the gas-phase oxidative addition Ru(CO)3 + PH3 → RuH(PH2)(CO)3 by ωB97M-V//ωB97X-D3(BJ) (remark: this method missed its lab check on transition metals' reaction enthalpies) → enthalpy of reaction at 298 K -168.4 kJ/mol, Gibbs free energy of reaction at 100 °C and 1 bar -109.1 kJ/mol, Gibbs free energy of reaction at 200 °C and 1 bar -93.1 kJ/mol, Gibbs free energy of reaction at 300 °C and 1 bar -77.2 kJ/mol, Gibbs free energy of reaction at 400 °C and 1 bar -61.6 kJ/mol
complex of one nitrogen vacancy and 2 hydrogen atoms near the interface of Al2O3 on GaN(0001), Ga-face GaN(0001)/Al2O3, interface no. 1, 1.5 Å on the GaN side by r2SCAN (remark: one site in one model; a metastable level in HSE06; the same calculation in HSE06 missed its lab check) → defect transition level (+2/+1) above EV of GaN 0.43 eV, defect transition level (0/-1) above EV of GaN 2.03 eV
oxygen vacancy near the a-Al2O3/β-Ga2O3(-201) interface, 3.1 Å into the amorphous Al2O3 from interface 1, at a site bonded to 3 Al, Fermi level at the VBM of β-Ga2O3, against O2 molecules by r2SCAN (remark: one site in one model; not checked against measurements) → formation energy (q = +1) 3.54 eV, formation energy (q = 0) 7.02 eV
amorphous HfO2 with one added In atom, q = +1, EF = Eg/2 above the VBM, average of the lowest-energy sites of all cells by r2SCAN+rVV10 on r2SCAN geometries (remark: not checked against measurements; a learned potential made the glass) → E_sol vs. bulk In 0.74 eV, solution energy relative to a free In atom -1.90 eV
HF on Ru/Si-terminated CsCl-type RuSi(110) precovered with 12.3 F atoms per square nanometre, 0.97 nm² surface supercell by rev-vdW-DF2 (remark: the surface itself rearranges; the layer rearranges into a lower form than its reference; the layer has a lower arrangement that the search missed; may include a further rebuilding of the surface) → d(F–H) in the adsorbate 0.95 Å
dissociation of SiH2I2* into SiHI2* and H* on the Si-terminated Mo3Si(110) surface precovered with 8.9 Si atoms/nm², 1.35 nm² surface supercell by harmonic transition-state theory on RPBE//rev-vdW-DF2 (remark: DFT didn't follow the whole path) → log10 of the reaction probability per gas-surface collision at 300 °C -11.5
the reaction AlH3Cl* → AlH2Cl* + H* on Al/Ru-terminated RuAl(110) by r2SCAN+rVV10//rev-vdW-DF2 (remark: this method puts whole depositions too far uphill; the slab's lower magnetic state isn't used) → reaction energy with each species adsorbed separately -1.14 eV
niobium disilicide (space group P6222), Ta impurity, rich limits from the elemental reference phases or the onset of spontaneous vacancy formation, neglecting secondary compound phases by optB86b-vdW on r2SCAN geometries (remark: the same calculation in r2SCAN missed its lab check; this route is in doubt) → Nb-rich equilibrium activation enthalpy of diffusion via V_Nb, with its most stable site as the zero of energy 8.49 eV, activation energy for Nb-vacancy-mediated diffusion at equilibrium under Si-rich conditions, referenced to the most stable site 6.89 eV